{"formula": "CeAgCd₂ (110) surface", "sg": "Fm3̄m", "case": "t_film = 5.0 Å", "xc": "MVS", "magnetic moment per atom [Bohr magnetons per atom]": 0.27}
{"formula": "Mn4CuO8", "sg": "C2/m", "case": "(100) surface, 11.3 Å film", "xc": "DFT-r2SCAN", "magnetic moment per atom [Bohr magnetons per atom]": 1.00}
{"formula": "Ni₃Co₄Al", "sg": "P4/mmm", "xc": "DFT-PBEsol", "magnetic moment per atom [Bohr magnetons per atom]": 0.95}
{"formula": "Fe₃Al₂Si", "sg": "P6₃/mmc", "xc": "HISS", "magnetic moment per atom [Bohr magnetons per atom]": 1.08}
{"formula": "FeRh3Al2", "sg": "P4/mmm", "case": "(101) surface, 5.6 Å film", "xc": "N12", "magnetic moment per atom [Bohr magnetons per atom]": 0.68}
{"formula": "Fe₅Co₃PdNi (110) surface", "sg": "P4mm", "case": "t_film = 3.8 Å", "xc": "HISS", "magnetic moment per atom [Bohr magnetons per atom]": 2.30}
{"formula": "UPtSn (101̄0) surface", "sg": "P6̄2m", "case": "t_film = 12.6 Å", "xc": "PBEsol+D3(BJ)-ATM", "magnetic moment per atom [Bohr magnetons per atom]": 0.88}
{"formula": "VSnSSe3", "sg": "Pm", "xc": "DFT-r2SCAN", "magnetic moment per atom [Bohr magnetons per atom]": 0.17}
{"formula": "FeSb2", "sg": "Pnnm", "case": "(010) surface, 12.9 Å film", "xc": "r2SCAN+rVV10", "magnetic moment per atom [Bohr magnetons per atom]": 0.52}
{"formula": "TaRu₂Ge", "case": "slab model of the (100) surface, thickness: approx. 8 Å, indexing: ordered cell, substitution: Fe for outermost Ru", "xc": "HSE12", "magnetic moment per atom [Bohr magnetons per atom]": 0.56}
{"formula": "CoNi₂B", "sg": "P1", "xc": "HISS", "magnetic moment per atom [Bohr magnetons per atom]": 0.70}
{"formula": "LaFeF₆ (001) surface", "sg": "Fm3̄m", "case": "t_film = 4.3 Å", "xc": "DFT-PBEsol", "magnetic moment per atom [Bohr magnetons per atom]": 0.62}
{"formula": "TlFeBr₃ (001) surface", "sg": "Pnma", "case": "t_film = 7.5 Å", "xc": "DFT-HSE06", "magnetic moment per atom [Bohr magnetons per atom]": 0.80}
{"formula": "V₂Ni₃", "sg": "Cmcm", "xc": "DFT-r2SCAN", "magnetic moment per atom [Bohr magnetons per atom]": 0.40}
{"formula": "TiAu3Zn2", "sg": "P4/mmm", "case": "(110) surface, 4.3 Å film", "xc": "DFT-r2SCAN", "magnetic moment per atom [Bohr magnetons per atom]": 0.25}
{"formula": "PrZnSbO (101) surface", "sg": "P4/nmm", "case": "t_film = 3.7 Å", "xc": "DFT-PBEsol", "magnetic moment per atom [Bohr magnetons per atom]": 0.54}
{"formula": "IrRh2CoAl4", "sg": "R-3m", "case": "(11-20) surface, 6.2 Å film", "xc": "DFT-HSE06", "magnetic moment per atom [Bohr magnetons per atom]": 0.15}
{"formula": "TiZrCoSi₂", "sg": "F222", "xc": "DFT-HSE06", "magnetic moment per atom [Bohr magnetons per atom]": 0.37}
{"formula": "MnAu₄Zn₃", "sg": "P4/mmm", "xc": "DFT-r2SCAN", "remark": "not the ground state", "magnetic moment per atom [Bohr magnetons per atom]": 0.54}
{"formula": "BaCoTe₂O₈ (100) surface", "sg": "C2/m", "case": "t_film = 8.5 Å", "xc": "PBEsol+U", "magnetic moment per atom [Bohr magnetons per atom]": 0.25}
{"formula": "MoInO₄ (010) surface", "sg": "Cmmm", "case": "t_film = 10.2 Å", "xc": "vdW-DF-C09", "magnetic moment per atom [Bohr magnetons per atom]": 0.13}
{"formula": "Mn₄GeS₈", "case": "slab model of the (001) surface, thickness: approx. 14 Å, indexing: ordered cell, substitution: O for outermost S", "xc": "DFT-PBEsol", "magnetic moment per atom [Bohr magnetons per atom]": 0.76}
{"formula": "Mn3Fe2Ge3", "sg": "P63/mcm", "xc": "DFT-r2SCAN", "magnetic moment per atom [Bohr magnetons per atom]": 1.71}
{"formula": "Fe₂Pd₇ (001) surface", "sg": "Fmmm", "case": "t_film = 11.6 Å", "xc": "DFT-PBEsol", "magnetic moment per atom [Bohr magnetons per atom]": 0.99}